DFT results

We ran PBE0 on TiZrSnS$_{6}$ (R3) and found that its computed E$_{gap}$ is 1.9 eV.